Computed values

- RbAgF2 (R-3m), (11-20)-oriented surface, film thickness 12.3 Å: DFT-HSE06 theoretical VBM–CBM gap 4.14 eV